Calculated properties

## CrCu3 (Fm-3m)
MACE-MPA-0 (machine-learned potential) results
remark: not the ground state; without LO-TO splitting
highest-frequency Γ mode without LO–TO splitting: 234 cm-1

## Ti3S2Se4 (P-3m1)
DFT-LDA results
remark: without LO-TO splitting
highest-frequency Γ mode without LO–TO splitting: 373 cm-1

## Cs2Li4Br5Cl (I-42m), at 1.5 GPa
hybrid DFT (HSE06) results
remark: without LO-TO splitting
highest-frequency Γ mode without LO–TO splitting: 401 cm-1

## Co2NiSi3P6 (C2, monoclinic), at 8 GPa
DFT (PBEsol) results
remark: without LO-TO splitting
highest-frequency Γ mode without LO–TO splitting: 564 cm-1